DFT results

Q: What does B2GP-PLYP-D3(BJ)//ωB97X-D3(BJ) give for gaseous ZnCl(NSi2H6) (name: chloro(disilylamido)zinc) (remark: not checked against measurements)?
A: The vertical ionization energy is 9.72 eV, the adiabatic ionization potential is 9.20 eV, the adiabatic electron affinity is 0.98 eV and the vertical detachment energy of the anion is 2.41 eV.